Computed values

- the gas-phase reaction As(NMe2)2 → As(NMe2) + NMe2: a collision-limit estimate on CCSD(T)//PBE0-D3(BJ) (remark: not checked against measurements; a ground state's spin is unsure) upper limit of log10 k∞ (k∞ in s⁻¹) at 200 °C -7.0, upper limit of log10 k∞ (k∞ in s⁻¹) at 300 °C -2.6, upper limit of log10 k∞ (k∞ in s⁻¹) at 400 °C 0.6
- gas-phase reaction TeH(hmds) → TeH + hmds, hmds: bis(trimethylsilyl)amido: a collision-limit estimate on CCSD(T)//PBE0-D3(BJ) (remark: not checked against measurements; spin-orbit coupling is treated only roughly) upper limit of log10 k∞ (k∞ in s⁻¹) at 200 °C -7.2, upper limit of log10 k∞ (k∞ in s⁻¹) at 300 °C -2.8, upper limit of log10 k∞ (k∞ in s⁻¹) at 400 °C 0.4
- gas-phase reaction AlH3(NMe3) → AlH3 + NMe3: a collision-limit estimate on ωB97M-V//PBE0-D3(BJ) (remark: not checked against measurements) upper limit of log10 k∞ (k∞ in s⁻¹) at 200 °C 2.8, upper limit of log10 k∞ (k∞ in s⁻¹) at 300 °C 5.3, upper limit of log10 k∞ (k∞ in s⁻¹) at 400 °C 7.1
- the gas-phase reaction MgCl(OEt) → MgCl + OEt: a collision-limit estimate on PBE0-D3(BJ) (remark: not checked against measurements) upper limit of log10 k∞ (k∞ in s⁻¹) at 200 °C -21.6, upper limit of log10 k∞ (k∞ in s⁻¹) at 300 °C -14.6, upper limit of log10 k∞ (k∞ in s⁻¹) at 400 °C -9.7